Computed values

Task: estimate the r2SCAN result for neutral boron in an interstitial position (B$_{i}$) in rhombohedral InPd$_{5}$ (No. 155) (24 atoms/cell).
Answer: largest host-atom relaxation distance 0.222 Å

Task: estimate the r2SCAN result for a neutral P vacancy (site 6 of 7) in Al6BP7 (R3m) (42-atom cell).
Answer: largest host-atom relaxation distance 0.406 Å

Task: estimate the r2SCAN result for the neutral zirconium self-interstitial (Zr$_{i}$) in orthorhombic C$_{3}$Si$_{2}$Zr (No. 25) (24 atoms/cell).
Answer: largest host-atom relaxation distance 1.537 Å

Task: estimate the HSE06 result for a neutral O vacancy (site 2 of 5) in Y6TaNbO14 (C2/m) (44-atom cell).
Answer: largest host-atom relaxation distance 0.463 Å

Task: estimate the r2SCAN result for a neutral N interstitial in BaLaSb (I4/mmm) (30-atom cell).
Answer: largest host-atom relaxation distance 0.137 Å

Task: estimate the r2SCAN result for neutral hydrogen in an interstitial position (H$_{i}$) in trigonal MnO$_{6}$SrTe (No. 149) (27 atoms/cell).
Answer: largest host-atom relaxation distance 0.209 Å

Task: estimate the r2SCAN result for the neutral sulfur self-interstitial (S$_{i}$) in tetragonal In$_{5}$S$_{8}$ (No. 119) (26 atoms/cell).
Answer: largest host-atom relaxation distance 0.419 Å

Q: What does r2SCAN give for the neutral carbon self-interstitial (C$_{i}$) in orthorhombic CGeRu$_{2}$Y (No. 63) (30 atoms/cell)?
A: The largest host-atom relaxation distance is 0.252 Å.

Task: estimate the r2SCAN result for neutral hydrogen in an interstitial position (H$_{i}$) in tetragonal MoSn$_{2}$ (No. 140) (24 atoms/cell).
Answer: largest host-atom relaxation distance 0.331 Å

Task: estimate the r2SCAN result for neutral oxygen in an interstitial position (O$_{i}$) in orthorhombic CoTi$_{3}$ (No. 63) (24 atoms/cell).
Answer: largest host-atom relaxation distance 0.611 Å

Task: estimate the r2SCAN result for neutral fluorine in an interstitial position (F$_{i}$) in tetragonal cadmium ferrite (CdFe$_{2}$O$_{4}$) (No. 141) (28 atoms/cell).
Answer: largest host-atom relaxation distance 0.891 Å

Task: estimate the r2SCAN result for neutral oxygen in an interstitial position (O$_{i}$) in cubic BaPdSr$_{3}$ (No. 221) (35 atoms/cell).
Answer: largest host-atom relaxation distance 0.478 Å

Q: What does r2SCAN give for neutral oxygen in an interstitial position (O$_{i}$) in L21 Au$_{2}$InZr (32 atoms/cell)?
A: The largest host-atom relaxation distance is 0.577 Å.

Q: What does r2SCAN give for neutral fluorine in an interstitial position (F$_{i}$) in rhombohedral AlGa$_{2}$N$_{5}$Sc$_{2}$ (No. 160) (40 atoms/cell)?
A: The largest host-atom relaxation distance is 1.978 Å.

Task: estimate the r2SCAN result for the neutral strontium self-interstitial (Sr$_{i}$) in hexagonal CuGeSr (No. 194) (24 atoms/cell).
Answer: largest host-atom relaxation distance 0.794 Å

Q: What does r2SCAN give for a neutral missing hafnium atom (VHf) in orthorhombic AlHfNTi$_{2}$ (No. 63) (30 atoms/cell)?
A: The largest host-atom relaxation distance is 0.100 Å.

Task: estimate the r2SCAN result for neutral carbon in an interstitial position (C$_{i}$) in monoclinic N$_{5}$O$_{2}$Zr$_{5}$ (No. 12) (36 atoms/cell).
Answer: largest host-atom relaxation distance 0.250 Å

Task: estimate the r2SCAN result for a neutral N interstitial in NbAu2Zn3 (P4/mmm) (24-atom cell).
Answer: largest host-atom relaxation distance 0.152 Å

Task: estimate the r2SCAN result for neutral oxygen in an interstitial position (O$_{i}$) in tetragonal AlPd$_{2}$ScSr (No. 119) (25 atoms/cell).
Answer: largest host-atom relaxation distance 0.455 Å

Task: estimate the PBEsol result for the neutral magnesium self-interstitial (Mg$_{i}$) in triclinic Fe$_{2}$MgO$_{8}$P$_{2}$ (No. 1) (26 atoms/cell) (remark: doubtful: a reported test of magnetic order or of stability may not show what is said of it).
Answer: largest host-atom relaxation distance 2.791 Å

Task: estimate the HSE06 result for a neutral O interstitial in Cd3Sn3WO12 (R3) (38-atom cell).
Answer: largest host-atom relaxation distance 1.034 Å

Q: What does PBEsol give for a neutral missing palladium atom (VPd) (site 1 of 2) in monoclinic Pd$_{2}$Se$_{3}$SnTe$_{3}$ (No. 8) (27 atoms/cell)?
A: The largest host-atom relaxation distance is 0.512 Å.

Q: What does r2SCAN give for the neutral platinum self-interstitial (Pt$_{i}$) in trigonal AlCuMg$_{3}$PtY$_{3}$ (No. 143) (27 atoms/cell)?
A: The largest host-atom relaxation distance is 2.620 Å.

Task: estimate the r2SCAN result for a neutral missing silicon atom (VSi) (9-fold site) in orthorhombic GaSi$_{3}$Y$_{3}$ (No. 44) (35 atoms/cell).
Answer: largest host-atom relaxation distance 0.169 Å

Task: estimate the r2SCAN result for the neutral hafnium self-interstitial (Hf$_{i}$) in hexagonal Hf$_{5}$Pt$_{3}$ (No. 193) (32 atoms/cell) (remark: doubtful: the result may have an error that comes from the set-up or the analysis).
Answer: largest host-atom relaxation distance 1.927 Å

Task: estimate the r2SCAN result for neutral oxygen in an interstitial position (O$_{i}$) in hexagonal GeNi$_{6}$Zn$_{2}$ (No. 189) (27 atoms/cell).
Answer: largest host-atom relaxation distance 0.288 Å

Task: estimate the r²SCAN+rVV10 result for a neutral Pb interstitial in PbO (I4/m) (24-atom cell).
Answer: largest host-atom relaxation distance 0.847 Å

Task: estimate the r2SCAN result for a neutral N interstitial in Ti2VMo5N4 (Pmm2) (24-atom cell).
Answer: largest host-atom relaxation distance 0.156 Å

Q: What does r2SCAN give for the neutral phosphorus self-interstitial (P$_{i}$) in trigonal Ga$_{2}$In$_{2}$PSb$_{3}$ (No. 156) (32 atoms/cell)?
A: The largest host-atom relaxation distance is 1.775 Å.

Q: What does r2SCAN give for a neutral F interstitial in In4GaN5 (R3m) (30-atom cell)?
A: The largest host-atom relaxation distance is 0.705 Å.

Q: What does r2SCAN give for a neutral Ba interstitial in Ba2Au4AlGe3 (P-4m2) (30-atom cell)?
A: The largest host-atom relaxation distance is 2.767 Å.

Q: What does r2SCAN give for a neutral C interstitial in ScCu5Ga7 (C2) (26-atom cell)?
A: The largest host-atom relaxation distance is 0.503 Å.